Formula  Space group  System  Theory  Remark  Result
(100) facet of TiN, N/Ti-terminated, with adsorbed CH3  -  1.07 nm² of surface per periodic cell  rev-vdW-DF2  the surface itself rearranges; a forced packing, past saturation  work function Φ at 11.2 nm⁻² 5.09 eV; average Bader charge per adsorbate at a coverage of 11.2 nm⁻² -0.40 e; work function Φ at 12.1 nm⁻² 4.17 eV; average Bader charge per adsorbate at a coverage of 12.1 nm⁻² -0.17 e
Ir  Fm-3m  free-standing 1.11 nm thick (111) film, 5 atomic layers  PBEsol on rescaled r2SCAN geometries  this method missed its lab check on elements' work functions  electron work function 5.66 eV
bare Ru(0001)  -  inhibitor layer of p-toluidine (bound by toluidine → C7H8N* + ½ H2), 1.57 nm² cell, 0.6 molecules per nm²  r2SCAN+rVV10  -  work function φ 4.43 eV
adlayer of iPr-amd on Al/Co-terminated CoAl(110)  -  1.6 nm² cell, iPr-amd: N,N'-diisopropylacetamidinate  rev-vdW-DF2  the program warned about an electronic state  work function Φ at 0.6 nm⁻² 4.17 eV; average Bader charge per adsorbate at a coverage of 0.6 nm⁻² -1.27 e
CH3O adsorbed on Mo(110)  -  1.12 nm² of surface per periodic cell  rev-vdW-DF2  -  work function Φ at 11.6 nm⁻² 2.31 eV; average Bader charge per adsorbate at a coverage of 11.6 nm⁻² -0.62 e; work function Φ at 12.5 nm⁻² 2.63 eV; average Bader charge per adsorbate at a coverage of 12.5 nm⁻² -0.61 e
Mo3Si  Pm-3n  free-standing 0.55 nm diameter [100] nanowire, 8 atoms per repeat, as Mo6Si2  DFT (r2SCAN)  this method missed its lab check on elements' work functions; magnetic here, unlike the bulk, perhaps spuriously  electron work function 4.36 eV
initially bare Cu(110), after adsorbing 2.8 S per nm²  -  0.72 nm² cell  r2SCAN+rVV10  this method missed its lab check on level shifts  E_vac − EF 4.94 eV; Δφ vs. the unmodified surface 0.39 eV
TaN  P-6m2  free-standing 1.07 nm diameter [0001] nanowire, Ta12N12 per period, 24 atoms in total  RPBE on rescaled r2SCAN geometries  this method missed its lab check on elements' work functions  electron work function 4.52 eV
pseudomorphic Ag film on Fe(100)  -  film thickness 1 ML  r2SCAN+rVV10  -  work function, φ 4.36 eV; shortest distance between the first layer and substrate Fe atoms 2.75 Å; mean Bader charge per first-layer atom -0.21 e; layer-resolved Hirshfeld spin moment per atom of the top layer, absolute value 0.03 Bohr magnetons; εd − EF (top layer) -4.62 eV
one Re atom on free-standing graphene with a single C vacancy whose 3 rim atoms are replaced by N  -  where it lands, in a periodic sheet of 71 atoms  r2SCAN+rVV10  -  φ on the metal-atom side 3.44 eV
TaP  I41md  free-standing 0.66 nm thick (100) film, 4-layer slab  PBEsol on rescaled r2SCAN geometries  this method missed its lab check on elements' work functions  electron work function 4.86 eV
Nb  Im-3m  free-standing 2.97 nm thick (111) film, 31-layer slab  DFT (r2SCAN)  this method missed its lab check on elements' work functions  electron work function 3.82 eV
Br/Pt(111) with 7.5 Br atoms nm⁻² adsorbed on the originally clean surface  -  simulation cell with a 0.80 nm² cross-section parallel to the surface  r2SCAN+rVV10  a rebuilt layer, which a real surface needn't reach; r2SCAN+rVV10's magnetism here may be an artefact; this method missed its lab check on level shifts  E_vac − EF 5.52 eV; Δφ vs. the unmodified surface -0.28 eV
NiSi  Pnma  free-standing 0.43 nm diameter [010] nanowire, Ni2Si2 per period, 4 atoms in total  DFT (r2SCAN)  this method missed its lab check on elements' work functions; counted from a Fermi level inside its gap  electron work function 4.75 eV
WSi2  I4/mmm  free-standing 2.97 nm thick (101) film, 30 atomic planes, both surfaces ending in Si 0.99 Å above the adjacent W plane as cut  RPBE on rescaled r2SCAN geometries  this method missed its lab check on elements' work functions  electron work function 4.96 eV
MoP  P-6m2  free-standing 1.75 nm thick (0001) film, ordered array of 5.5 oxygen adatoms per nm² on the upper face of 11 atomic layers ending in molybdenum on both sides  DFT (r2SCAN)  this method missed its lab check on elements' work functions  average work function of the top and bottom surfaces 4.49 eV
initially bare RuO2(110), after replacing 3.4 O per nm² by 2 Cl each  -  simulation cell with a 1.18 nm² cross-section parallel to the surface  RPBE//r2SCAN+rVV10  its electronic state is in doubt  E_vac − EF 6.31 eV; Δφ vs. the unmodified surface 0.96 eV
pseudomorphic Nb on a WS2 monolayer  -  film thickness 1 ML  r2SCAN+rVV10  -  work function, φ 4.38 eV; shortest distance between the first layer and substrate S atoms 2.38 Å; mean Bader charge per first-layer atom 0.68 e; layer-resolved Hirshfeld spin moment per atom of the top layer, absolute value 0.00 Bohr magnetons; εd − EF (top layer) 0.39 eV
ZrN  Fm-3m  free-standing 0.81 nm diameter [110] nanowire, Zr7N7 per period, 14 atoms in total  PBEsol on rescaled r2SCAN geometries  this method missed its lab check on elements' work functions  electron work function 3.49 eV
Rh  Fm-3m  free-standing 0.76 nm thick (100) film, 4 atomic layers, with 6.9 H atoms/nm² adsorbed in an ordered layer on the top face  RPBE on rescaled r2SCAN geometries  this method missed its lab check on elements' work functions  average work function of the top and bottom surfaces 5.10 eV
pseudomorphic Ni on V(100)  -  2 monolayers  r2SCAN+rVV10  the slab's magnetism may be an artefact  work function, φ 4.38 eV; shortest distance between the first layer and substrate V atoms 2.41 Å; mean Bader charge per first-layer atom -0.59 e; layer-resolved Hirshfeld spin moment per atom of the top layer, absolute value 0.03 Bohr magnetons; εd − EF (top layer) -1.06 eV
IrAl  Pm-3m  free-standing 1.53 nm diameter [110] nanowire, 58 atoms per repeat, as Al29Ir29  RPBE on rescaled r2SCAN geometries  this method missed its lab check on elements' work functions  electron work function 4.38 eV
pseudomorphic Zr film on Mg(0001)  -  film thickness 1 ML  r2SCAN+rVV10  -  work function, φ 4.26 eV; shortest distance between the first layer and substrate Mg atoms 3.17 Å; layer-resolved Hirshfeld spin moment per atom of the top layer, absolute value 0.72 Bohr magnetons; εd − EF (top layer) 1.18 eV
atomic boron adsorbed as a layer on W(110)  -  1.14 nm² of surface per periodic cell  rev-vdW-DF2  -  work function Φ at 0.9 nm⁻² 5.12 eV; average Bader charge per adsorbate at a coverage of 0.9 nm⁻² -0.75 e; work function Φ at 5.3 nm⁻² 5.35 eV; average Bader charge per adsorbate at a coverage of 5.3 nm⁻² -0.43 e; work function Φ at 7.9 nm⁻² 5.03 eV; average Bader charge per adsorbate at a coverage of 7.9 nm⁻² -0.36 e
surface-bound SiCl on the Ni-terminated (100) plane of delta-phase Ni2Si (unit-cell axes b < a < c)  -  1.05 nm² of surface per periodic cell  rev-vdW-DF2  -  work function Φ at 8.6 nm⁻² 5.38 eV; average Bader charge per adsorbate at a coverage of 8.6 nm⁻² 0.30 e; work function Φ at 9.6 nm⁻² 5.68 eV; average Bader charge per adsorbate at a coverage of 9.6 nm⁻² 0.23 e; work function Φ at 10.5 nm⁻² 5.75 eV; average Bader charge per adsorbate at a coverage of 10.5 nm⁻² 0.23 e
free-standing monolayer 1T-TiS2 with two S vacancies, one in each face and as close as they can be  -  in-plane supercell, number of atoms = 46  r2SCAN+rVV10  -  work function 5.61 eV
NiAl  Pm-3m  free-standing 1.29 nm thick (100) film, ordered array of 6.1 hydrogen adatoms per nm² on the upper face of 9 atomic layers ending in aluminum on both sides  PBEsol on rescaled r2SCAN geometries  this method missed its lab check on elements' work functions  average work function of the top and bottom surfaces 4.43 eV
pseudomorphic Ti film on Ta(110)  -  film thickness of 3 monolayers  r2SCAN+rVV10  -  work function, φ 4.07 eV; shortest distance between the first layer and substrate Ta atoms 2.80 Å; layer-resolved Hirshfeld spin moment per atom of the top layer, absolute value 1.27 Bohr magnetons; εd − EF (top layer) 1.30 eV
initially bare CoSi2(111), ending in a Si-Co-Si trilayer, after adsorbing 8.2 H per nm²  -  1.10 nm² cell  RPBE//r2SCAN+rVV10  -  E_vac − EF 4.14 eV; Δφ vs. the unmodified surface -0.91 eV
pseudomorphic Os film on Al(111)  -  film thickness 1 ML  r2SCAN+rVV10  -  work function, φ 5.36 eV; shortest distance between the first layer and substrate Al atoms 2.51 Å; layer-resolved Hirshfeld spin moment per atom of the top layer, absolute value 0.00 Bohr magnetons; εd − EF (top layer) -1.16 eV
TiAl  P4/mmm  free-standing 1.83 nm thick (001) film, hkl in the 4-atom cell basis, number of atomic layers = 9, both surfaces terminated by Al  DFT (r2SCAN)  this method missed its lab check on elements' work functions  electron work function 4.05 eV
I* adlayer on a tetragonal MoSi2(110) slab (Mo/Si termination)  -  1.25 nm² of surface per periodic cell  rev-vdW-DF2  -  work function Φ at 0.8 nm⁻² 4.88 eV; average Bader charge per adsorbate at a coverage of 0.8 nm⁻² -0.43 e; work function Φ at 1.6 nm⁻² 5.10 eV; average Bader charge per adsorbate at a coverage of 1.6 nm⁻² -0.38 e; work function Φ at 2.4 nm⁻² 5.23 eV; average Bader charge per adsorbate at a coverage of 2.4 nm⁻² -0.35 e